We ran RPBE-D3//r²SCAN+rVV10 on SiH3(NMe2) adsorbed on chlorinated rutile TiO2(110), with 2.6 terminal Cl and 2.6 bridging Cl per nm² (coverage 0.87 per nm², intact) (remark: not checked against measurements; depends on the slab's thickness; at best metastable, as a reacted form is lower in r2SCAN+rVV10) and found that its E$_{slab}$+ads − E$_{slab}$ − E$_{ads}$,free is -0.88 eV. When the 180° domain wall on (10-10) in wurtzite MgSe (the zigzag inversion boundary IDB*, at -3% biaxial strain across the polar axis) is calculated with HSE06 on r²SCAN+rVV10 geometries (remark: not checked against measurements; small changes of the gap are unreliable), the computed band gap (of a single domain, on the supercell's k-mesh) is 3.65 eV, the computed band gap (with the walls, on the supercell's k-mesh) is 3.70 eV, the ΔE$_v$ (relative to single domain) is -0.01 eV and the conduction band minimum relative to that of a single domain is 0.04 eV. We ran ωB97M-V//ωB97X-D3(BJ) on the gas-phase dissociation Al(nBu)Cl2⁻ → Al(nBu)Cl + Cl⁻ (remark: not checked against measurements) and found that its dissociation energy at 0 K is 2.30 eV. We ran RPBE//rev-vdW-DF2 on the reaction SiH3Cl* → SiH2Cl* + H* on Si-terminated MnP-type RhSi(011) (axes b < a < c) (remark: not checked against measurements) and found that its reaction energy with each species adsorbed separately is -0.97 eV. We ran r²SCAN+rVV10 on h-BN-like AlN with 33.3% Nd substitution on the cation sublattice, layers constrained to be planar (relaxed lattice parameters and positions (zero stress), one Al$_{32}$Nd$_{16}$N$_{48}$ SQS, no configurational averaging) (remark: not checked against measurements) and found that its energy referenced to the wurtzite polymorph is 290.0 meV per formula unit. When Ge substituting for one Si atom at a depth of 1.9 Å in Si-terminated TaSi$_2$(10$\bar{1}$2) is calculated with rev-vdW-DF2 (remark: this method missed its lab check on pure metals), the substitution energy E$_{sub}$ (Ge on the Si site, elemental solid reference states) is 0.52 eV and the E$_{seg}$ (vs. equivalent site 4.2 Å deep, negative when this site is preferred) is 0.06 eV. We ran B3LYP-D4/C-PCM with 12 explicit outer waters on [Fe(C$_5$H$_7$O$_2$)(H$_2$O)$_4$]⁺ in aqueous solution (octahedral, quintet, ligand bound by 2 carbonyl O; ligand, in any protonation state: acetylacetonate) and found that its mean bond length from Fe to the ligand's carbonyl O is 2.080 Å, its average Fe–O$_w$ bond distance is 2.189 angstrom, its number of hydrogen bonds donated to outer-sphere water molecules is 8 and its hydrogen-bond number N$_{HB}$ (donor: outer waters, acceptor: solute) is 5. We ran PBEsol ΔSCF on r²SCAN+rVV10 geometries on a C atom (in CO; bonded to O, and to Ru of the surface) of the adsorbed product of the step Ni(CO)4 → Ni(CO)3* + CO* on adsorbate-free Ru(0001) (coverage = 0.99/nm2) (remark: not checked against measurements; the product may have lower forms) and found that its C 1s core-electron binding energy shift (ΔCEBE) from the C with bonded neighbours O and Ni in Ni(CO)$_4$ vapour, once the pre-adsorption work function is added to the surface value is -3.21 eV. We ran optB86b-vdW on r²SCAN geometries on the point defect $\mathrm{Pt_{Mo}}$ in MoSi$_2$ (space group I4/mmm) (remark: not checked against measurements; may not be converged with the cell's size) and found that its Pt impurity formation energy, referenced to bulk Pt and bulk Mo is 1.95 eV. When the reaction CH$_2$NC(CH$_3$)NC* + O* → CHNC(CH$_3$)NC* + OH* on the Co(0001) surface is calculated with rev-vdW-DF2, the r(C···H) of the scissile bond in the transition structure is 1.46 angstrom, the r(H···O) of the newly forming bond in the transition structure is 1.25 angstrom, the imaginary frequency of the transition state (magnitude, rigid slab) is 1499 cm⁻¹, the total net Bader charge of the adsorbed species in the TS geometry is -1.73 e and the ΔE$_{ZPE}$‡ for the forward reaction is -0.13 eV. When a PtSi(201) slab (space group Pnma) (outer planes as cut: Si/Si/Pt/PtSi at depths of 0.0/0.3/0.6/0.9 Å, axes: 5.7 × 3.6 × 6.0 Å) is calculated with RPBE//rev-vdW-DF2 (remark: not checked against measurements), the specific surface energy (at mid-range chemical potentials) is 1.35 J/m2. We ran DD-r²SCAN on the point defect $\mathrm{Mn_{i}}$ in zinc-blende SiGe (space group F$\bar{4}$3m) (chemically ordered alloy, total spin moment of 4 μ_B in the +1 charge state and 3 μ_B in the 0 charge state) (remark: the spin is unsure; such barriers missed their lab check, and real ones can be far lower) and found that its Marcus electron-capture barrier, q = +1 is 0.10 eV and its Marcus activation energy for hole capture by the defect in charge state 0 is 1.34 eV. When the reaction Si-Si + H2O → Si-OH + H-Si of one molecule with one Si-Si bond in amorphous SiOₓ with x = 1.75 (modelled as Si40O70) (at one 2.32 Å bond picked for a low transition state and as typical, with the attacked Si bonded to 3 O and 1 Si, and the leaving Si to 3 O and 1 Si at angles of 103°, 111° and 119° to the bond) is calculated with r²SCAN on r²SCAN+rVV10 geometries (remark: barely checked against measurements; the glass is a bond-switching model; other bonds change too; probably about 0.2 eV too low, to judge by coupled cluster on molecules), the reaction barrier measured from the free molecule and the empty glass is 1.72 eV and the activation energy E$_a$ from the lowest-energy pre-reaction state at the bond is 2.05 eV. When a Cl atom (bonded to Mo) of intact adsorbed MoOCl4 on pristine NiAl(110) (coverage = 1.08/nm2) is calculated with PBEsol ΔSCF on r²SCAN+rVV10 geometries (remark: not checked against measurements; may be in another magnetic state; at best metastable, as a reacted form is lower; a charge-transfer final state, so the main line may lie higher), the Cl 2p3/2 CLS vs. Mo-bonded Cl in gas-phase MoOCl$_4$ (WF of the adsorbate-free surface added) is -3.30 eV. We ran CCSD(T)//ωB97X-D3(BJ) on the gas-phase dissociative ionization e⁻ + TeCl(NMe2) → Te(NMe2) + Cl⁺ + 2 e⁻ (remark: not checked against measurements) and found that its reaction threshold energy from thermochemistry at 0 K is 15.64 eV. When gaseous Fe(C6H6)⁻ (quartet, anion of: (benzene)iron) is calculated with ωB97X-D3(BJ) (remark: a ground state's spin is unsure), the stockholder (Hirshfeld) charge on Fe is -0.36 e, the Hirshfeld charge on the benzene ligand is -0.64 e, the unpaired spin population on iron from Hirshfeld analysis is 3.35 and the Hirshfeld spin population on the benzene ligand is -0.34. We ran r²SCAN+rVV10 on the reaction Si-H* + AlMe2(OiPr) → Si-Me* + AlHMe(OiPr) (ligand's swap with surface hydrogen) on (2×1) dimer reconstruction of silicon (100) bearing one chemisorbed hydrogen atom on each dimer atom (calculated in a cell of 1.18 square nanometers) (remark: its k-points omit Γ, so the gap may be too wide) and found that its E$_{LUMO}$ of the reacted slab vs. vacuum (any gas-phase product removed) is -3.41 eV. We ran r²SCAN+rVV10 on a stack of two antiparallel HfS$_2$ monolayers slipping from the AbC AcB to the AbC BaC stacking sequence (at 1 GPa vertical pressure, sites listed from the bottom up, capitals for anions) (remark: not checked against measurements) and found that its E$_{DW}$ (shear wall, FK model) is 0.830 eV/nm, its tensile domain-wall energy per unit length in the FK model is 1.294 eV/nm and its domain wall (DW) width (tensile type, Frenkel-Kontorova estimate) is 6.37 nm. We ran r²SCAN+rVV10 on the fcc Ir(111) / one sheet of graphene / fcc Ir(111) junction (listed from the bottom up, matched at 13:16:13 surface cells, strained by up to 0.2%, each crystal's close-packed rows turned from the last one's by 14° then 14°, the two leads aligned, taking the sheet's zigzag rows) (remark: an idealized interface; a layer is distorted or partly rebuilt; a lower structure may exist) and found that its interlayer spacing (between the graphene and the upper Ir) is 2.49 Å and its shortest C-Ir distance (between the graphene and the upper Ir) is 2.12 Å. We ran optB86b-vdW on r²SCAN geometries on Co diffusion via vacancies in Nb$_4$N$_3$ (space group I4/mmm) (on the Nb sublattice, in a pair with one Nb vacancy) (remark: the same calculation in r2SCAN missed its lab check; a lower path may be missing) and found that its Q at fixed vacancy concentration is 2.83 eV. When the CF$_2$CHO + F channel of gas-phase CF$_3$CHO dissociation (parent molecule: trifluoroacetaldehyde) is calculated with r²SCAN-D4//ωB97X-D3(BJ) (remark: not checked against measurements), the energy required to break the bond at T = 0 K is 4.58 eV. We ran r²SCAN + Boltzmann transport on Pt-terminated I4/mmm Pt2Si(101) with a flat, clean surface (cut with its top layer 0.82 Å above the next (Si) layer, primitive surface cell) (remark: this method missed its lab check on pure metals) and found that its drift-momentum loss fraction 1 − p on electron scattering (specular = 0) is 0.729, its current-direction-averaged slope of film resistivity versus inverse thickness per surface, thick-film limit is 18.81 μΩ cm nm, its excess resistivity × film thickness per surface, thick-film limit, for current flow along [010] is 17.07 μΩ cm nm, its excess resistivity × film thickness per surface, thick-film limit, for current flow along [10$\bar{1}$] is 20.60 μΩ cm nm, its unrelaxed 1 − p, with p the Fuchs specularity parameter (0 for specular reflection) is 0.682 and its fully diffuse value of one surface's contribution to (ρ − ρ$_0$)d in a thick film is 25.82 μΩ cm nm. We ran LC-ωPBE-D3(BJ)/SMD//B3LYP-D4 with no outer waters on the reaction [Si(OH)$_4$] + C$_2$H$_6$O$_2$ ⇌ [Si(C$_2$H$_5$O$_2$)(OH)$_3$] + H$_2$O in aqueous solution (ligand, in any protonation state: ethylene glycol) (remark: not checked against measurements, and ωB97M-V/SMD's mean absolute error on binding constants is 8.1 log units) and found that its log K at 25 °C is -1.8. When H adsorbed on the clean m-HfO$_2$($\bar{1}$11) surface (adsorbate loading of 0.76 per nm²) is calculated with rev-vdW-DF2//r²SCAN+rVV10 (remark: not checked against measurements), the E$_{slab}$+ads − E$_{slab}$ − E$_{ads}$,free is -1.32 eV and the E$_{ad}$ referenced to 0.5 H$_2$ is 1.11 eV. We ran r²SCAN on r²SCAN+rVV10 geometries on one CH4 molecule in amorphous SiOC (9 at.% C, no H, modeled as Si$_{42}$C$_{10}$O$_{64}$) (in the ring of 8 Si, 2 C and 6 O forming one cell's limiting constriction, whose centre lies 1.42 Å from the nearest atom of the undistorted network, shortest contact 2.03 Å for H···O) (remark: not checked against measurements; the glass is a bond-switching model) and found that its E$_{TS}$ − E$_{gas}$ for permeation (TS: highest point of the easiest path through the glass, gas: free-gas reference state) is 4.79 eV and its energy barrier for diffusion along the easiest path through the glass (highest point minus lowest-energy site) is 4.89 eV. We ran HSE06 on the point defect $\mathrm{Sn_{i}}$ in wurtzite AlN (space group P6$_3$mc) (lowest-energy structure on the migration pathway) (remark: depends on the cell's size; a rival form or path lies close; not checked against measurements) and found that its lowest eigenvalue of the elastic dipole tensor in charge state 0 (positive for lattice expansion) is 31.1 eV, its P$_2$ (q = 0), elastic dipole tensor eigenvalue with P$_1$ ≤ P$_2$ ≤ P$_3$ (positive for expansion) is 37.2 eV and its largest eigenvalue of the defect force-dipole tensor at charge 0 (positive when the defect expands the lattice) is 42.0 eV. We ran r²SCAN+rVV10 on a surface O atom (bonded to H and Zn, and to Zn of the adsorbate; accepting an H bond from O; 0.6 Å above the adsorbate-free surface's top heavy atom) beside the adsorbed product of the step O-ZnEt* + O3 → O-Zn(CH2CH2-OOOH)* (earlier: ZnEt2 binds at O-H and loses Et as C2H6) on hydroxylated wz-ZnO(0001) (5.6 μ-OH nm⁻²) (coverage = 0.92/nm2) (remark: the slab has an unscreened polarization field; the product may have lower forms) and found that its bonded O–H distance is 0.96 angstrom, its bonded O–Zn distance is 2.01 angstrom, its O–Zn(ads) bond length is 2.02 angstrom and its H···acceptor distance of the hydrogen bond accepted from O is 2.29 angstrom. We ran HSE06 on the point defect $\mathrm{P_{Mo}}$ in 2H-MoTe$_2$ (space group P6$_3$/mmc) and found that its d$_{NN}$(P–Te) at q = -2 is 2.62 angstrom and its off-center displacement of P (charge state -2) is 1.00 angstrom. When HfCl4 adsorbed on a full inhibitor layer of butanal (bound by butanal + H* → C4H9O*; 3.0 per nm²) on hydroxylated monoclinic ZrO$_2$($\bar{1}$11) facet bearing 4.5 bridging OH groups per square nanometer (cell footprint 1.33 nm²) is calculated with r²SCAN+rVV10, the nearest-neighbour distance from the molecule's Cl to surface Zr is 2.64 angstrom, the shortest Hf–O distance between the molecule and an inhibitor (Hf in the molecule, O in the inhibitor) is 2.26 angstrom, the nearest-neighbour distance from the molecule's Hf to surface O is 2.09 angstrom, the height of the precursor's Hf relative to the undisturbed layer's topmost non-H atom is -2.3 angstrom and the Bader net charge of the adsorbate is -0.10 e. We ran RPBE on the point defect $\mathrm{V_{Ru}}$ in CsCl-type RuAl (remark: not checked against measurements) and found that its isotropic elastic dipole (positive for lattice expansion) is -2.3 eV. We ran TASK on r²SCAN geometries on GaN (P63mc) at a doping level of 2.7×10²¹ cm⁻³ (6.25% substitution of N by O) (neutral dopants on a regular lattice, r2SCAN cell of the dopant-free crystal, SOC off) (remark: the same calculation in HSE06 missed its lab check) and found that its computed band gap change of the undoped host at the same electron concentration in a jellium background is -0.101 eV, its shift of the absorption edge to higher energy in the dopant-free host with the same number of extra electrons in jellium is 2.148 eV, its m*$_e$,opt of the undoped host at matched carrier density with jellium compensation is 0.601 m_e and its unscreened plasma frequency of the undoped host with the same number of electrons in a jellium background is 2.51 eV. When the reaction MoOCl4 → MoOCl3* + Cl* on Cu$_2$O(100) surface bearing 5.6 bridging OH groups per nm², representing the native oxide of copper (cell footprint 1.43 nm²) is calculated with optB88-vdW//r²SCAN+rVV10 (remark: not checked against measurements), the reaction energy from the separated reactants to the adsorbed products is -1.77 eV.